Simulation summary

amorphous InGaZnO<sub>4</sub>, In atom (with a share of the trapped electrons; neighbours O at 2.08, 2.17 and 2.26 Å; nearest metal Ga at 2.64 Å; 1.57 Å from the defect) at an O vacancy holding one H (charge -1; as H on metal; the missing O was bonded to 1 In, 1 Ga and 1 Zn; nearest metals In at 1.6 Å, Ga at 1.7 Å, Zn at 2.5 Å, Zn at 2.7 Å and Ga at 3.7 Å) by r2SCAN ΔSCF (remark: not checked against measurements; a learned potential made the glass; metals trap two of the electrons, and in HSE06 such forms are almost never as stable as charge +1; without the cell's charged background, about 0.2 eV higher per unit of positive charge) → ΔE<sub>B</sub>(In 3d) with respect to the pristine-film In average -0.06 eV